crystal & space group & case & functional & remark & result \\
\hline
CH3C(O)CHCCCH* → CH2C(O)CHCCCH* + H* on Rh(100) & - & - & rev-vdW-DF2 & not checked against measurements & Δ_rE for separately adsorbed species -0.18 eV \\
water-phase oxidation of Si-H in SiH(NH2)2-H, a model cluster for hydrogen-rich nitride or for polysilazane, by H2O2 & - & multistep oxidation in 1 M etchant with 3 extra explicit solvent waters & LC-ωPBE-D3(BJ)/SMD//B3LYP-D4 & this method missed its lab check; the change with temperature is unreliable & per-bond log10 TST rate (rate in s⁻¹) for 1 M etchant at T = 80 °C 1.2 \\
Si dangling bond (backed by one Ge, one O and one Si) near the interface of HfO2/SiO2 on Si0.5Ge0.5(001) strained to Si & - & 0.7 Å into the Si0.5Ge0.5 from interface 1, the upper (001) face of Si0.5Ge0.5 against SiO2, total charge 0, reaction: Si• + NH3 → Si-NH2 + H & LC-ωPBE & one path at one site in one model; the released atom ends up bonded, not free; not checked against measurements & final-state energy relative to the isolated neutral dangling bond and gas-phase NH3 -0.33 eV \\
diamond-cubic Ge & Fd-3m & Sb on Ge's site next to a vacancy of Ge, at the measured lattice, charge -2, spin 1/2, about Cs symmetry, nucleus: Ge with 4 Ge at 2.45 to 2.46 Å, 4.28 Å from the atom with the most spin, mean of 2 alike & HSE06 & probably depends on the cell's size & spin density integrated over the atom's Voronoi cell 0.018 electrons; site-projected net spin of s character (PAW sphere) 0.001 electrons; p contribution to the site's PAW-sphere spin magnetisation 0.011 electrons \\
2H-molybdenum ditelluride & - & interstitial H & HSE06 & - & emission linewidth at 300 K for hole capture by the 0 charge state 0.34 eV \\
zinc blende GaN with Sr on 4.17% of the cation sites and Si on 4.17% of the cation sites & - & stress-free, one quasi-random Ga44Sr2Si2N48 cell & PBEsol & not checked against measurements & E − E_wz 29.4 meV per formula unit \\
polar o-Hf0.75Zr0.25O2 with 12.5% of the cations replaced by Sc and 3.12% of the O sites left vacant as compensation & - & fully relaxed, single Hf21Zr7Sc4O62 SQS & PBEsol & not checked against measurements & lattice parameter a 5.204 Å; lattice parameter b 5.030 Å; lattice constant c 5.070 Å \\
HfZrO4 & Pc & Ga on Hf's site next to W on Hf's site, polar orthorhombic phase, Hf and Zr in alternate (001) planes, charge -1, spin 1, about C1 symmetry, nucleus: Zr with 7 O at 2.08 to 2.29 Å, 3.38 Å from the atom with the most spin & HSE06 & hardly checked against measurements for such a metal; the isotropic part is numerically unsure by about 3 MHz; the isotropic part lacks core polarization & isotropic hyperfine parameter a for zirconium-91 -6.44 MHz \\
amorphous phase of In-Ga-Zn-O with 3:2:1 cation stoichiometry & - & H atom (neighbours Zn at 1.74 Å (which has 4 O), Zn at 1.80 Å (4 O); nearest O at 2.55 and 2.60 Å) at an O vacancy with one H 2.8 Å away (charge 0; as H on metal; the missing O was bonded to 1 In, 1 Ga and 2 Zn; the metals nearest to the vacant site are Ga at 2.0 Å, In at 2.0 Å, Zn at 2.2 Å, Zn at 2.5 Å and In at 3.6 Å) & r²SCAN & a learned potential made the glass; it may ionize in a larger cell; this form is never the stable one in HSE06 & spin-up minus spin-down s-electron count in the atomic PAW sphere 0.028 electrons \\
rhombohedral bismuth telluride & - & interstitial Pt, at the chemical-potential limit giving the lowest formation energy, Δμ(Pt) = -0.6 eV (elemental reference) & r2SCAN+rVV10 with HSE06 band edges & a lower state may be missing; the defect may not keep this charge in a larger cell; not checked against measurements & defect formation energy of the +3 charge state for E_F at the valence band edge 1.39 eV; defect formation energy of the +1 charge state for E_F at the valence band edge 1.43 eV \\
clean Ru(0001) & - & band of the antisymmetric deformation of CH3 bonded to N (mixed with the umbrella of CH3 bonded to N; the higher in wavenumber of 2 such; 2 modes per cell) at the reacting site before the step SiMe3* → SiMe2* + Me* (earlier: SiMe3(NMe2) dissociates at its bond to NMe2), A_cell = 1.0 nm² & r2SCAN+rVV10 & - & weight of the assigned motion in the band 76 % \\
gas-phase protolysis SiH(N(CH3)2)(OCH3)2 + CH3OH → Si(N(CH3)2)(OCH3)3 + H2 & - & - & r2SCAN-D4//ωB97X-D3(BJ) & the same calculation in ωB97M-V missed its lab check on activation energies & H(TS) − H(separated reactants) at 298 K on the singlet (S = 0) surface 90.3 kJ mol⁻¹ \\
SiH2Cl2 adsorbed on Si-terminated NbSi2(10-12) precovered with 16.3 F per nm² & - & 1.53 nm² cell & r2SCAN+rVV10//rev-vdW-DF2 & the same calculation in rev-vdW-DF2 missed its lab check on clean surfaces; the surface itself rearranges; the layer rearranges into a lower form than its reference; it may split as it lands; may include a further rebuilding of the surface & chemisorption or physisorption energy (negative if bound) -0.40 eV \\
surface reaction Mo(C6H6)2(ads) → Mo(C6H6)(ads) + C6H6(ads) on CO-covered Mo(110) (9.1 CO per nm²) & - & lateral cell area: 1.75 nm² & r2SCAN+rVV10//rev-vdW-DF2 & the same calculation in rev-vdW-DF2 missed its lab check on clean surfaces' barriers; the barrier may be too high, as the path starts above the reactants' lowest state; the path may rise further; any barrier to entering the layer is left out; only an estimate, as no saddle converged & saddle-point energy with respect to the gaseous reactant -1.68 eV \\
O vacancy in the near-interface region of SiO2 on strained Si0.75Ge0.25(110) (matched to Si) & - & 2-coordinated site (all Si) in amorphous SiO2, 0.3 Å away from interface 1 & HSE06 & one site in one model; one charge is only metastable; includes a wider rearrangement of the stack; this method missed its lab check & defect transition level (0/-1) above E_V of Si0.75Ge0.25 2.62 eV; (0/-1) charge transition level below the CBM of Si0.75Ge0.25 -1.73 eV; E_t − E_v (0/-1), a-SiO2 6.43 eV; depth of the (0/-1) defect level below the conduction band edge of amorphous SiO2 1.04 eV; defect transition level (0/-2) above E_V of Si0.75Ge0.25 1.79 eV; (0/-2) charge transition level below the CBM of Si0.75Ge0.25 -0.90 eV \\
amorphous Hf2Si2O5N2 & - & one H2 molecule, at one cell's bottleneck, centred 1.77 Å from the nearest atom of the undisturbed glass, closest contact H to O 1.83 Å & transition-state theory on r2SCAN+rVV10 & not checked against measurements; a learned potential made the glass; bonds of the glass change; what the saddle joins is unconfirmed; the barrier is only a lower bound for its path; uncertain by an order of magnitude or more; a real film may be far more permeable & cell-specific log10 permeability (mol/(m s Pa), dilute gas, T = 25 °C) -43.4; cell-specific log10 permeability (mol/(m s Pa), dilute gas, T = 200 °C) -32.3; cell-specific log10 permeability (mol/(m s Pa), dilute gas, T = 400 °C) -26.7; cell-specific log10 permeability (mol/(m s Pa), dilute gas, T = 900 °C) -21.0 \\